First-principles data

* amorphous InGaZnO_x (In/Ga/Zn molar ratio 2/1/1), O atom (of those within 4 Å) whose 1s level changes most at an O vacancy holding one H (charge +1): r²SCAN (remark: such values missed their lab check; a learned potential made the glass; some sites include a lasting rearrangement of the glass) unsigned ¹⁷O QCC (C_Q), avg. of the 4 O(3 In, 1 Ga) sites 2.39 MHz
* amorphous InGaZnO4 (cooled at 3 K/ps), hydroxyl's O at interstitial H (charge -1; with two electrons trapped on metals): r²SCAN (remark: such values missed their lab check; a learned potential made the glass; some sites may ionize in a larger cell; some sites aren't minima in HSE06; most sites include a lasting rearrangement of the glass; most sites are probably less stable than at charge +1) mean abs(C_Q) of ¹⁷O over 28 sites 5.53 MHz, smallest magnitude of C_Q = e²qQ/h for ¹⁷O among 28 sites 3.09 MHz, maximum magnitude of the ¹⁷O quadrupolar coupling constant C_Q over 28 sites 7.65 MHz, 1σ width of the distribution of oxygen-17 quadrupolar coupling (C_Q) magnitudes over 28 sites 1.13 MHz, unsigned ¹⁷O QCC (C_Q), avg. of the 3 O(1 Ga, 1 Zn) sites 6.28 MHz, unsigned ¹⁷O QCC (C_Q), avg. of the 3 O(2 In, 1 Zn) sites 4.44 MHz
* amorphous InGaZnO_x (In/Ga/Zn molar ratio 1/1/2), O atom (of those within 4 Å) whose 1s level changes most at interstitial H (charge -1): LAK on r2SCAN geometries (remark: such values missed their lab check; a learned potential made the glass; some sites include a lasting rearrangement of the glass; most sites probably have a lower form) mean abs(C_Q) of ¹⁷O over 21 sites 2.82 MHz, smallest magnitude of C_Q = e²qQ/h for ¹⁷O among 21 sites 1.09 MHz, maximum magnitude of the ¹⁷O quadrupolar coupling constant C_Q over 21 sites 4.57 MHz, 1σ width of the distribution of oxygen-17 quadrupolar coupling (C_Q) magnitudes over 21 sites 0.86 MHz, unsigned ¹⁷O QCC (C_Q), avg. of the 5 O(2 In, 2 Zn) sites 2.44 MHz, size of the quadrupole coupling C_Q of ¹⁷O (mean over the 4 sites where it's bonded to 1 In, 1 Ga and 2 Zn) 2.83 MHz
* amorphous InGaZnO_x (In/Ga/Zn molar ratio 1/3/6), hydroxyl's O at interstitial H (charge +1): r²SCAN (remark: such values missed their lab check; a learned potential made the glass; some sites aren't minima in HSE06; some sites include a lasting rearrangement of the glass) size of the quadrupole coupling C_Q of ¹⁷O (mean over the 3 sites where it's bonded to 3 Zn) 3.84 MHz